Calculated properties

Task: estimate the B3LYP-D4/C-PCM result for the third transition state in the aqueous cleavage of the Si-O bond of Si(OH)2-O in the ring Si(OH)2O(Si(OH)2O)3 (a cluster model of SiO2) by HF2⁻ (3 further explicit waters, etchant at 1 mol/L, associative path; at this point: H transfer).
Answer: interatomic distance r(Si-O) for the bond to the departing group 1.864 Å and magnitude of the imaginary frequency ν‡ 408 cm-1

Q: What does RPBE//rev-vdW-DF2 give for the reaction SiH2Br2* → SiHBr2* + H* on Mo(110) (remark: it probably has a faster way to split; the saddle is mainly another motion than the bond's breaking; further bonds break past the saddle)?
A: The ETS − EIS, with the adsorbed reactant as initial state is 0.19 eV and the apparent activation barrier, referenced to the gas-phase reactant is -1.46 eV.

Task: estimate the transition-state theory on rev-vdW-DF2//r²SCAN+rVV10 result for butylsilane adsorbed on a-Si₃N₄ with an areal density of 4.3 per nm² for NH₂ and 4.3 per nm² for NH (1.16 nm² cell, gas at 10 Pa) (remark: not checked against measurements; one patch of a glass that a learned potential made; the slab has a lower form).
Answer: log10 of the equilibrium fractional coverage of the molecular (non-dissociated) precursor state at 250 °C, ignoring its reactions -8.3

Task: estimate the r²SCAN ΔSCF on r²SCAN+rVV10 geometries result for a Ga atom (in CH3Ga; bonded to C, and to 3 Ru of the surface) of reacted GaMe3 (split into CH3Ga (on Ru) and 2 × CH3 (on Ru)) on bare Ru(0001) (coverage 0.99 per nm²) (remark: not checked against measurements; other products may be lower).
Answer: core-level Ga 2p3/2 binding-energy shift (relative to Ga bonded to 3 C in gaseous GaMe3, after adding the adsorbate-free surface's work function) -2.07 eV, initial-state part of the Ga 2p3/2 shift (relative to Ga bonded to 3 C in gaseous GaMe3, after adding the adsorbate-free surface's work function) 1.33 eV and final-state (screening) part of the Ga 2p3/2 shift (relative to Ga bonded to 3 C in gaseous GaMe3, after adding the adsorbate-free surface's work function) -3.40 eV

Q: What does ωB97M(2)//PBE0-D3(BJ) give for the gas-phase reaction TaF4Br → TaF4 + Br?
A: The bond dissociation energy at 298 K (as an enthalpy) is 347.1 kJ/mol.

Task: estimate the r²SCAN result for cobalt at a substitutional copper site at the extrinsic stacking fault on the (111) plane in Cu (space group Fm3̄m).
Answer: local magnetic moment on Co in the site adjacent to the fault plane 1.85 μ_B and μ(Co) far from the fault 1.83 μ_B

Task: estimate the RPBE on rev-vdW-DF2 geometries result for one Sb atom on free-standing monolayer 1H-NbS2 with one S vacancy in the upper face (remark: not checked against measurements).
Answer: top-to-bottom penetration barrier (Eb) from the as-landed adsorbed state 4.10 eV and energy barrier for penetration through the sheet from below, measured from the landing site 3.93 eV

Task: estimate the r²SCAN+rVV10 on rev-vdW-DF2 geometries result for an ordered monolayer of the phosphonic acid C12H27O3P (R-PO(OH)2 → RPO3* + H2, R = dodecyl) on clean Au(111) (remark: not checked against measurements; without the herringbone reconstruction; a small difference, which magnifies errors).
Answer: ΔE_rxn per additional molecule for a coverage change from 3.43 to 3.92 nm⁻² (exothermic if negative) -0.1 eV and ΔE_rxn per additional molecule for a coverage change from 3.92 to 4.58 nm⁻² (exothermic if negative) 0.5 eV

Task: estimate the r²SCAN result for a Cu_Si center in MoSi₂ (space group I4/mmm) (remark: not checked against measurements).
Answer: formation energy relative to the most stable Cu site in the extreme Mo-rich limit, where a native defect has zero formation energy 0.00 eV, formation energy relative to the most stable Cu site in the extreme Si-rich limit, where a native defect has zero formation energy 3.24 eV and formation energy above that of the most favorable Cu site, for chemical potentials at the middle of their allowed range 0.00 eV

Q: What does binary-encounter-Bethe (BEB) theory on Hartree-Fock orbitals with an ωB97M-V threshold give for gaseous SiH3F (name: fluorosilane) (remark: not checked against measurements)?
A: The 200 eV total electron ionisation (EI) cross-section is 3.90 Å², the 500 eV total electron ionisation (EI) cross-section is 2.35 Å² and the 1000 eV total electron ionisation (EI) cross-section is 1.44 Å².

Q: What does r²SCAN ΔSCF on r²SCAN+rVV10 geometries give for a surface W atom (bonded to 10 W, and to 3 C of the adsorbate; level with the adsorbate-free surface's top heavy atom) beside reacted thiophene (split into C4H4 (on W) and S (on W)) on clean W(110) (coverage 0.88 per nm²) (remark: its lab check passed, but had no case like this; other products may be lower)?
A: The W 4f7/2 binding energy (referenced to the Fermi level, calibrated to one measured line) is 31.19 eV, the W 4f7/2 chemical shift referenced to the substrate's own W 4f7/2 line is -0.20 eV, the W 4f7/2 core-level shift excluding final-state screening, relative to the same line of the substrate is -0.12 eV and the final-state term of ΔEB(W 4f7/2) relative to the substrate peak is -0.08 eV.

Task: estimate the r²SCAN+rVV10 result for the reaction Ru(dmbd)(CO)3 → Ru(dmbd)(CO)2* + CO* (Ru(dmbd)(CO)3 = tricarbonyl(2,3-dimethylbutadiene)ruthenium) at a full inhibitor layer of aniline (bound by aniline → C6H6N* + ½ H2; 4.5 per nm²) on pristine TiN(100) (1.78 nm² cell) (remark: not checked against measurements; from a constrained structure, not a true saddle; its electronic state is in doubt; the inhibitors move aside, over an unknown barrier).
Answer: ETS − E(separated reactants) 3.39 eV, surface reaction barrier starting from the adsorbed state 3.83 eV and inhibitor-induced shift in transition-state energy (inhibited minus uninhibited surface, each at its best site) 4.38 eV

Task: estimate the ωB97M-V/SMD//B3LYP-D4 result for the aqueous cleavage of the Si-C bond of Si(OH)3-CH2SiH3 (a cluster model of SiC or SiCO) by OH⁻ (6 further explicit waters, etchant at 1 mol/L, associative path) (remark: this method missed its lab check).
Answer: ΔG of the reactant complex vs. separated reactants (25 °C) -18.5 kJ/mol, ΔG_TS1 relative to the sum of the isolated reactants (Si–O bond making, T = 25 °C) 43.6 kJ/mol, G(adduct intermediate) − G(separated reactants) at 25 °C 25.4 kJ/mol, ΔG of TS2 vs. separated reactants (Si–C cleavage + H transfer, 25 °C) 92.1 kJ/mol and Gibbs free energy change from the separated reactants to the product complex at 25 °C -91.5 kJ/mol

Q: What does PBEsol on HSE06 geometries give for the Mg_Al–Hᵢ pair in α-Al₂O₃ (space group R3̄c) (charge -1, spin 1/2, about C3 symmetry, nucleus: Al with 6 O at 1.83 to 2.02 Å, 3.65 Å from the atom with the most spin, mean of 3 alike) (remark: this charge is never the stable one; the isotropic part lacks core polarization)?
A: The a_iso(²⁷Al) is 4.60 MHz and the b(²⁷Al) = (A∥ − A_iso)/2 is 0.56 MHz.

Task: estimate the transition-state theory on rev-vdW-DF2//r²SCAN+rVV10 result for the reaction O-H* + Ru(tmm)(CO)3 → O-Ru(CO)3(tmm·H)* (Ru(tmm)(CO)3 = tricarbonyl(trimethylenemethane)ruthenium) on methylated amorphous SiO₂ with 2.8 Si-CH₃/nm² and 1.4 OH/nm² (model of SiOCH) (1.45 nm² cell, gas at 10 Pa) (remark: this method missed its lab check on sticking probabilities; one patch of a glass that a learned potential made; the product can fall back, so it assumes a further step that takes 1 s; the saddle may be that of another motion; the slab may have a lower form).
Answer: log10 of the net rate per site in s⁻¹ at 150 °C, ignoring competing reactions -7.1, log10 of the net rate per site in s⁻¹ at 250 °C, ignoring competing reactions -8.1, log10 of the net rate per site in s⁻¹ at 350 °C, ignoring competing reactions -9.0 and log10 of the net rate per site in s⁻¹ at 450 °C, ignoring competing reactions -9.7

Task: estimate the r²SCAN+rVV10 result for Si(111), each top Si atom capped by one Cl, after adsorption of 6.9 Cl nm⁻² (1.15 nm² cell) (remark: a rebuilt layer, which a real surface needn't reach; this method missed its lab check on level shifts).
Answer: vacuum-level shift ΔE_vac from the unmodified surface, with the slab-interior potential as reference 0.27 eV

Q: What does rev-vdW-DF2 give for Ag substituting for one Ni atom at a depth of 4.2 Å in Al/Ni-terminated NiAl(110) (remark: this method missed its lab check on pure metals)?
A: The formation energy of substitutional Ag on the Ni site, referenced to solid Ag and ferromagnetic solid Ni is 1.71 eV.

Q: What does CCSD(T)//ωB97X-D3(BJ) give for the gas-phase dissociative electron attachment e⁻ + ReOF → ReO + F⁻ (remark: not checked against measurements; some of this molecule's thresholds have a large triples correction; a ground state's spin is unsure; lacks the spin-orbit correction)?
A: The thermodynamic threshold energy at 0 K is 2.46 eV.

Q: What does optB88-vdW//rev-vdW-DF2 give for ring-opening reaction of cyclo[C(CHC)CCHCHCH]* to adsorbed CCHCHCHCCHC over Rh(211) (remark: the same calculation in rev-vdW-DF2 missed its lab check)?
A: The ETS − EIS, with the adsorbed reactant as initial state is 0.99 eV.

Q: What does rev-vdW-DF2//r²SCAN+rVV10 give for O₃/GaN(0001) with OH and H₂O on the top-layer Ga atoms in a 3:1 ratio (coverage 0.95 per nm², intact) (remark: not checked against measurements; the slab has an unscreened polarization field; the surface is metastable, as it has a lower form)?
A: The E_ads (negative for stable adsorption) is -0.27 eV.

Q: What does DD-PBE0 on HSE06 geometries give for a Fe_Sn center in tetragonal rutile SnO₂ (charge +1, spin 3/2, about D2h symmetry, nucleus: Fe with 6 O at 1.90 to 1.93 Å, part of the defect and with the most spin) (remark: the ground state is unsure)?
A: The Voronoi spin population of the atom is 3.125 electrons.

Q: What does HSE give for a C_O center in B4 ZnO (charge 0, spin 1, about C1 symmetry, nucleus: O with 4 Zn at 1.97 to 1.98 Å, 3.19 Å from the atom with the most spin)?
A: The smallest-magnitude principal value of the ¹⁷O hyperfine tensor is -5.38 MHz, the ¹⁷O HFC principal value Aii (second largest in magnitude) is -5.48 MHz, the largest-magnitude principal value of the ¹⁷O hyperfine tensor is -16.5 MHz and the A_iso^core(¹⁷O) is 2.96 MHz.

Q: What does r²SCAN+rVV10 give for TiO₂ (rutile phase, 8-f.u. supercell, 1 Ti replaced with Sn) ((110) film clamped to the lattice of MoO2, space group Cm, the ideal rutile cell's axes a ≤ b) (remark: not checked against measurements; the cell is polar, so this may be a frozen ferroelectric's response; undoped rutile TiO2 comes out much too soft; includes local shifts around the defects)?
A: The formal-charge ionic polarization is 6.9 μC/cm2.

Task: estimate the PBE0-D3(BJ) result for the gas-phase reaction YCp2(SiH3) → YCp2 + SiH3 (remark: not checked against measurements).
Answer: bond dissociation energy at 298 K (as an enthalpy) 269.4 kJ/mol and entropy of reaction at 298 K and 1 bar 139 J/(mol K)